DFT results

DFT (r2SCAN) run on Mg2Ge2As3P in C2, (30-1) facet (remark: on (30−1), nearest to As and Ge) finished: r2SCAN activation energy for dissociation of adsorbed H2 = 0.57 eV, r2SCAN activation energy for H2 dissociation from the gas phase = 0.462 eV, H2 dissociation TS energy (r2SCAN) = 0.46 eV
DFT (r2SCAN) run on CuZrSi in Pnma, (210) facet (remark: on (210), next to Cu and Zr) finished: r2SCAN activation energy for dissociation of adsorbed H2 = 0.36 eV, H2 dissociated-state energy with the fragments next to each other (r2SCAN meta-GGA) = -0.86 eV, H2 dissociation TS energy (r2SCAN) = 0.00 eV